Simulation summary

According to r2SCAN, the (11-20) surface of Tl2GeF6 [P-3m1] (8.7 Å film) has an average nearest-neighbour interatomic distance of 2.020 Å, a distance between the top and bottom atomic planes of the slab of 8.294 Å and a minimum nearest-neighbour distance of 1.770 Å. According to r2SCAN, the orthorhombic CaPdCd (001) surface [Pnma, No. 62] (8.4 Å slab) has an average nearest-neighbour interatomic distance of 2.806 Å, a distance between the top and bottom atomic planes of the slab of 7.045 Å and a minimum nearest-neighbour distance of 2.722 Å. At the r2SCAN level, the tetragonal TaNbWMo (110) surface [P4mm, No. 99] (6.8 Å slab) shows an average nearest-neighbour interatomic distance of 2.754 Å, a distance between the top and bottom atomic planes of the slab of 4.536 Å and a minimum nearest-neighbour distance of 2.740 Å. According to r2SCAN, the tetragonal Pt₈Ge (100) surface [I4/mmm, No. 139] (8.3 Å slab) has an average nearest-neighbour interatomic distance of 2.616 Å, a distance between the top and bottom atomic planes of the slab of 7.475 Å and a minimum nearest-neighbour distance of 2.459 Å. According to r2SCAN, the trigonal Ca₂SF₂ (112̄0) surface [P3̄m1, No. 164] (9.7 Å slab) has an average nearest-neighbour interatomic distance of 2.381 Å, a distance between the top and bottom atomic planes of the slab of 8.054 Å and a minimum nearest-neighbour distance of 2.243 Å. According to r2SCAN, the hexagonal Ni₂Cu₃Al₃ (101̄0) surface [P6̄2m, No. 189] (16.8 Å slab) has an average nearest-neighbour interatomic distance of 2.451 Å, a distance between the top and bottom atomic planes of the slab of 15.51 Å and a minimum nearest-neighbour distance of 2.388 Å. According to PBEsol, the monoclinic MgV₂Se₄ (010) surface [C2/m, No. 12] (5.1 Å slab) has an average nearest-neighbour interatomic distance of 2.410 Å, a distance between the top and bottom atomic planes of the slab of 4.295 Å and a minimum nearest-neighbour distance of 2.304 Å. According to HSE06, the (010) surface of KGeF3 [P21/m] (11.2 Å film) has an average nearest-neighbour interatomic distance of 2.008 Å, a distance between the top and bottom atomic planes of the slab of 10.53 Å and a minimum nearest-neighbour distance of 1.829 Å. At the PBEsol level, the tetragonal BaFeSi₃ (100) surface [I4mm, No. 107] (12.7 Å slab) (remark: doubtful) shows an average nearest-neighbour interatomic distance of 2.489 Å, a distance between the top and bottom atomic planes of the slab of 11.18 Å and a minimum nearest-neighbour distance of 2.220 Å. At the r2SCAN level, the orthorhombic In₂BiTe (001) surface [Cmcm, No. 63] (12.4 Å slab) shows an average nearest-neighbour interatomic distance of 2.949 Å, a distance between the top and bottom atomic planes of the slab of 10.14 Å and a minimum nearest-neighbour distance of 2.883 Å. At the r2SCAN+D3(BJ) level, a sheet of monoclinic PdZrWSe₆ [Cm, No. 8] (layer number N = 1) shows an average nearest-neighbour interatomic distance of 2.528 Å, a height difference Δz between the highest and lowest atoms of 3.913 Å, a lattice constant a of 3.397 Å and a b of 19.05 Å. At the r2SCAN level, the tetragonal Ti₅MoZn₄ (110) surface [P4/mmm, No. 123] (8.9 Å slab) shows an average nearest-neighbour interatomic distance of 2.655 Å, a distance between the top and bottom atomic planes of the slab of 7.206 Å and a minimum nearest-neighbour distance of 2.610 Å.